Calculated properties

## Sc3Te(001) surface (space group #63), terminated by ScTe over Sc and, on the other side, terminated by Sc over Sc
r2SCAN results
mean surface energy: 1.07 J/m²
mean tensile surface stress averaged over directions: 1.1 N/m

## Eu3Al2P4(001) surface (space group #15), terminated by Al over P and, on the other side, terminated by Eu over Al
r2SCAN results
mean surface energy: 0.78 J/m²
mean tensile surface stress averaged over directions: 0.6 N/m